Computed values

* Ru in P6$_3$/mmc, (0001) cleavage with As replacing Ru atoms at the fracture plane, As areal density 3.95 nm⁻², i.e. 1 per 4 in-plane primitive cells, uncharged cell, interlayer spacing 2.13 Å at the cut: r2SCAN (remark: this method missed its lab check; r2SCAN probably overstates the clean faces' magnetism) change in relaxed ideal work of fracture per As atom (energy at the new surface minus that in the bulk, negative if embrittling) -2.03 eV, relative change in relaxed W$_{sep}$ vs. the pure crystal -22.4 %